Compound & Space group & Theory & Density of states within about 0.2 eV of the Fermi level [states/eV per atom] & Mean Fermi velocity [10⁵ m/s] \\
\hline
MoSi & Cmmm, orthorhombic & PBEsol & 0.759 & 6.147 \\